First-principles data

CuInP2S6 single layer adopting the CuInP2S6-type lattice, initially polar structure relaxed under -2% biaxial strain, P pointing up by r²SCAN+rVV10 (remark: not checked against measurements) -> lattice parameter a 5.965 Å, vertical centre-to-centre distance between the highest and lowest atoms 3.39 Å, vertical electric polarisation P_2D (upwards taken as positive) 4.240 pC/m, electrostatic potential step ΔV (upper minus lower vacuum) 0.479 V, mean in-plane 2D stress (positive if tensile) -2.27 N/m
stack of α-In2Se3-type Ga2Se3 (fourfold side up), α-In2Se3-type Ga2Se3 (fourfold side down) and α-In2Se3-type Ga2Se3 (fourfold side down) (bottom to top) in AcBbA BaAcB AbBcA stacking, atomic planes listed from the bottom, A/B/C for anions and a/b/c for cations by DFT-LDA (remark: not checked against measurements) -> unit-cell parameter frozen at the single-layer value 3.736 Å